Compound & Case & Method & Mixing energy relative to isostructural TiMoSe$_{4}$ and TiMoTe$_{4}$ sheets [meV atom⁻¹] \\
\hline
TiMoTe$_{2}$Se$_{2}$ & 2D slab & MACE-MPA-0 (machine-learned potential) & -2.570 \\